First-principles data

- interstitial O in amorphous In-Ga-Zn oxide (In:Ga:Zn = 2:1:2), at a site where it rests at charge 0 as a peroxide ion, with O bonded to Zn at 1.94 Å, Zn at 1.95 Å, and O bonded to Ga at 1.90 Å, Zn at 2.10 Å, Fermi level at the conduction band minimum, against ½O2: DD-PBE0 (remark: a learned potential made the glass; not checked against measurements, and a related check on crystals missed; a single hole may be bound too weakly; one site in one model; includes a lasting rearrangement of the glass; a lower form of another sort isn't counted) formation energy (charge -1) 0.24 eV
- N_O defect near the interface between amorphous HfO₂ and the amorphous InGaZn₄O₇ beneath it, 5.5 Å into the amorphous HfO2 from interface 2, at a site bonded to 4 Hf, Fermi level at the VBM of amorphous InGaZn4O7, against N2 molecules and O2 molecules: r2SCAN meta-GGA (remark: one site in one model; includes a wider rearrangement of the stack; not converged with the cell's size; not checked against measurements) formation energy (charge +5) -2.02 eV, formation energy (charge +4) -0.62 eV, formation energy (charge +3) 0.84 eV, formation energy (charge +2) 2.31 eV, formation energy (charge +1) 3.92 eV
- TiF₂/Al-terminated Al₃Ti(110) with an C precoverage of 10.7 nm⁻², cell cross-section 1.4 nm^2: optB88-vdW//rev-vdW-DF2 (remark: the same calculation in rev-vdW-DF2 missed its lab check on clean surfaces; the surface itself rearranges; the layer rearranges into a lower form than its reference; an adsorbed state may be short-lived; the layer has a lower arrangement that the search missed; may include a further rebuilding of the surface) formation energy (against Ti(s), HF(g) and H2(g)) -6.26 eV, change in adsorption energy from the clean surface (positive if weaker) -2.30 eV
- Ti(CH3CH(CH3)O)3(CH3C(CH3)O) adsorbed on Si/Ti-terminated Ti5Si3(0001): RPBE//rev-vdW-DF2 (remark: the same calculation in rev-vdW-DF2 missed its lab check; the program warned about an electronic state) formation energy (against Ti(s), CH4(g), H2O(g) and H2(g)) 7.02 eV
- HCO on PF₃-precovered Ir(111) (2.9 PF₃/nm²), cell cross-section 1.03 nm^2: RPBE//rev-vdW-DF2 (remark: the same calculation in rev-vdW-DF2 missed its lab check on clean surfaces) formation energy (against CH4(g), H2O(g) and H2(g)) 1.86 eV, change in adsorption energy from the clean surface (positive if weaker) 0.08 eV
- cyclo[C(CH2CH3)CH2CH2CHCH] adsorbed on Al/Ru-terminated RuAl(110): optB88-vdW//rev-vdW-DF2 (remark: the same calculation in rev-vdW-DF2 missed its lab check) formation energy (against CH4(g) and H2(g)) 4.79 eV
- Cu(hfac) adsorbed on Al/Cu-terminated η2-CuAl(001) (axes b < c < a), hfac: hexafluoroacetylacetonate: r2SCAN+rVV10//rev-vdW-DF2 (remark: the same calculation in rev-vdW-DF2 missed its lab check) formation energy (against Cu(s), H2O(g), CH4(g), HF(g) and H2(g)) 7.76 eV
- missing O atom near the interface of amorphous ZrO₂ with amorphous Al₂O₃, 5.2 Å from interface 1 in a-Al₂O₃, coordinated by 3 Al, EF at the a-ZrO₂ VBM, chemical potential referenced to O₂ molecules: HSE06 hybrid DFT (remark: one site in one model; not checked against measurements) formation energy (charge +1) 4.26 eV, formation energy (charge 0) 6.63 eV
- interstitial H near the interface of amorphous HfO2 on amorphous Al2O3, 5.8 Å into the amorphous HfO2 from interface 1, bonded to 1 O at charge +1, bonded to 3 Hf at charge -1, Fermi level at the VBM of amorphous HfO2, against H2 molecules: HSE06 hybrid DFT (remark: one site in one model; not checked against measurements) formation energy (charge +1) -3.44 eV
- an O vacancy near the interface of amorphous Y2O3 on amorphous SiO2, 1.7 Å into the amorphous Y2O3 from interface 1, at a site bonded to 4 Y, Fermi level at the VBM of amorphous Y2O3, against O2 molecules: HSE06 hybrid DFT (remark: one site in one model; not converged with the cell's size; a lower structure may be missing; not checked against measurements) formation energy (charge +2) -2.02 eV
- SiH₃SiH₂SiH₂ on Si-terminated tetragonal MoSi₂(112) with 5.6 preadsorbed I atoms per nm², cell cross-section 1.24 nm^2: optB88-vdW//rev-vdW-DF2 (remark: the same calculation in rev-vdW-DF2 missed its lab check on clean surfaces; the surface itself rearranges; the layer rearranges into a higher form than its reference, and a lower one may exist; the search may have missed a lower arrangement of the layer) formation energy (against SiH4(g) and H2(g)) -0.14 eV, change in adsorption energy from the clean surface (positive if weaker) 0.91 eV
- TaCp(NH) adsorbed on N-terminated ε-TaN(10-11): RPBE//rev-vdW-DF2 (remark: the same calculation in rev-vdW-DF2 missed its lab check) formation energy (against Ta(s), CH4(g), NH3(g) and H2(g)) 4.29 eV